Simulation summary

Ir(CH$_{2}$CHCH$_{2}$)$_{3}$* → Ir(CH$_{2}$CHCH$_{2}$)$_{2}$* + CH$_{2}$CHCH$_{2}$* on Al/Ir-terminated IrAl(110) was studied in r2SCAN+rVV10//rev-vdW-DF2 (remark: this method puts whole depositions too far uphill; a bond is so stretched that an adsorbate may be little more than its pieces), where its energy change of the surface reaction, each species adsorbed on its own equals -3.09 eV.
SiHOC(CH$_{3}$)(CHC(CH$_{3}$)(O))* → acac* + SiH* on Mo(110) (acac: acetylacetonate) was studied in r2SCAN+rVV10//rev-vdW-DF2 (remark: not checked against measurements), where its energy change of the surface reaction, each species adsorbed on its own equals -0.88 eV.
Within RPBE//rev-vdW-DF2, the reaction CHCHC* → C2H2* + C* on Si-terminated hexagonal MoSi2(10-11) (remark: not checked against measurements) is found to have an energy change of the surface reaction, each species adsorbed on its own of 0.15 eV.
Within rev-vdW-DF2//r2SCAN+rVV10, the reaction Cl* + B2H6 → H* + B2H5Cl on Cl-terminated Si$_{0.5}$Ge$_{0.5}$(100)-(2×1) (one Cl per dimer atom) (slab cell with a surface area of 1.22 nm²) (remark: not checked against measurements; one random arrangement of the alloy) is found to have a reaction energy to the adsorbed products, relative to the separated reactants of 0.21 eV, a reaction energy between isolated reactants and isolated products of 0.24 eV and a desorption energy of the gaseous by-product of 0.04 eV.
AlHCl2* → AlCl2* + H* on Ru(0001) was studied in RPBE//rev-vdW-DF2 (remark: this method puts whole depositions too far uphill), where its energy change of the surface reaction, each species adsorbed on its own equals 0.04 eV.
the transfer of one hydrogen atom from adsorbed MoO(OH) to the Mo/N-terminated β-Mo$_{2}$N(001) surface to leave adsorbed MoO$_{2}$ was studied in RPBE//rev-vdW-DF2 (remark: this method puts whole depositions too far uphill), where its energy change of the surface reaction, each species adsorbed on its own equals -0.49 eV.
The reaction O-H* + HfCp(NMe2)3 → O-Hf(C5H5)(NMe2)2* + HNMe2 (HfCp(NMe2)3 = (cyclopentadienyl)tris(dimethylamido)hafnium) at a full inhibitor layer of 1,3-dimethylimidazol-2-ylidene (bound by IMe + H* → C5H9N2*; 0.7 per nm²) on OH-terminated amorphous SiO$_{2}$ (4.1 OH nm⁻²) (slab cell with a surface area of 1.45 nm²) was studied in optB88-vdW//r2SCAN+rVV10 (remark: not checked against measurements; one patch of a glass that a learned potential made; the separated products may be too high; the slab has a lower form), where its reaction energy between isolated reactants and isolated products equals -1.85 eV.
The reaction O-H* + HfCl4 → O-HfCl3* + HCl at a full inhibitor layer of acetic acid (bound by AcOH + OH* → C2H3O2* + H2O; 3.9 per nm²), less one molecule per cell, on OH-terminated amorphous Ta$_{2}$O$_{5}$ (4.7 OH nm⁻²) (slab cell with a surface area of 1.27 nm²) was studied in optB88-vdW//r2SCAN+rVV10 (remark: not checked against measurements; one patch of a glass that a learned potential made; other bonds change too; the slab has a lower form), where its reaction energy to the adsorbed products, relative to the separated reactants equals -1.89 eV and its reaction energy between isolated reactants and isolated products equals -1.43 eV.
Within rev-vdW-DF2, CH$_{3}$N(CH)CH$_{2}$* → CH$_{3}$NCH* + CH$_{2}$* on Cu(111) (remark: not checked against measurements) is found to have an energy change of the surface reaction, each species adsorbed on its own of 0.54 eV.
The reaction butanal → C4H7O* + H* (as an enolate) on OH-terminated amorphous HfO$_{2}$ (6.7 OH nm⁻²) (slab cell with a surface area of 1.19 nm²) was studied in rev-vdW-DF2//r2SCAN+rVV10 (remark: not checked against measurements; one patch of a glass that a learned potential made), where its reaction energy from the separated reactants to the adsorbed products, with the surface annealed equals -0.76 eV.
Within rev-vdW-DF2//r2SCAN+rVV10, the reaction O-H* + O-SiMe2(NMe2)* → (O)2SiMe2* + HNMe2 (later ligand exchange; following O-H* + SiMe2(NMe2)2 → O-SiMe2(NMe2)* + HNMe2; the grafted Si is bonded to one O of the surface) on amorphous InGaZnO4 with 6.9 OH per nm² (1.16 nm² cell) (remark: not checked against measurements; may be largely strain; one patch of a glass that a learned potential made; other bonds change too) is found to have a reaction energy including product desorption of 1.08 eV, a reaction energy to the adsorbed products, before desorption of 0.87 eV and a desorption energy of the gaseous product of 0.20 eV.
Within HSE06-D3(BJ)//r2SCAN+rVV10, the etch step (*Si)2SiBr2 + F(g) → (*Si)SiBr2F + *Si• (F• breaking the Si-Si back bond; once the site has reacted with 1 Br2) on dimer-reconstructed Si(100)-(2×1) surface with each dimer atom capped by one Br (A = 1.18 nm² per surface cell) (remark: not checked against measurements; includes the strain of a crowded layer; its electronic state is in doubt; one ligand starts as a bridge to another atom; other bonds change too) is found to have a reaction energy from the separated reactants to the product of -3.64 eV.
Within RPBE//r2SCAN+rVV10, the reaction phenol → C6H5O* + H* (by C-H scission) on bare W(110) slab (slab cell with a surface area of 1.13 nm²) (remark: not checked against measurements) is found to have a reaction energy to the adsorbed products, relative to the separated reactants of -0.90 eV.
The reaction H2 → H* + H* (on the surface's metal atoms) on bare TiN(100) (1.16 nm² cell) was studied in r2SCAN+rVV10 (remark: not checked against measurements), where its reaction energy to the adsorbed products, relative to the separated reactants equals 0.34 eV.
the reaction CH3CC* → CH3C* + C* on Ir(111) was studied in r2SCAN+rVV10//rev-vdW-DF2 (remark: not checked against measurements), where its energy change of the surface reaction, each species adsorbed on its own equals -0.83 eV.
Al(C$_{2}$H$_{5}$)$_{2}$Cl dissociation into Al(C$_{2}$H$_{5}$)Cl and C$_{2}$H$_{5}$ on the Al-terminated (110) surface of γ-TiAl was studied in r2SCAN+rVV10//rev-vdW-DF2 (remark: this method puts whole depositions too far uphill; the slab's lower magnetic state isn't used), where its energy change of the surface reaction, each species adsorbed on its own equals 0.06 eV.